Calculated properties

Compound; Space group; Theory; Remark; Isotropic aggregate VP [km/s]; vt (polycrystal) [km/s]; Debye temperature from elastic constants [K]
Sc6AlSnC2; Fm-3m; r2SCAN; -; 7.582; 4.781; 593.0
Pt4SO3; I-42m; PBEsol; -; 4.301; 1.692; 237.1
HfZr5C; Cm; PBEsol; -; 4.869; 2.621; 319.4
In2AlGaS4; Cm; PBEsol; -; 3.967; 2.310; 268.0
SrCaAl4O8; F-43m; rigid-ion Morse (force field); -; 7.193; 2.140; 323.3
La2ScSi2; Immm; PBEsol; -; 4.888; 2.805; 319.0
Y2ScIn3Se6; C2/m; PBEsol; doubtful: it relaxed to a cell whose proportions differ from the given one's by over 8%; 3.784; 2.177; 242.5
Ba2SrAu3O6; C2/m; PBEsol; -; 3.244; 1.338; 162.2
TiNb2Al9; Fmmm; PBEsol; -; 7.926; 4.966; 651.2
Cs2PuBrCl5; Cm; PBEsol; -; 2.146; 1.145; 119.5
Al2TaNbO8; Imm2; PBEsol; -; 7.859; 4.346; 662.5
LaYNb4Ru6; I4/mmm; HSE06; -; 5.352; 2.759; 354.3
IrSbTe; P2_13; PET-OMAD-S (machine-learned potential); -; 4.529; 2.611; 308.1
HfTa3P4; Pm-3m; PET-OMAD-S (machine-learned potential); -; 4.978; 2.407; 318.8
Ir7Rh; Fm-3m; GFN1-xTB (tight binding); -; 4.215; 2.323; 312.1
Ba3HfTi2P6; C2/m; PBEsol; -; 4.925; 2.755; 324.0